Computed values

- NiPtFe₂ (Cmmm, #65): EAM (force field) (remark: without LO-TO splitting) top optical phonon 270 cm-1
- Al4As3Sb (Cm): SevenNet-0+D3(BJ) (machine-learned potential) (remark: without LO-TO splitting) top optical phonon 328 cm-1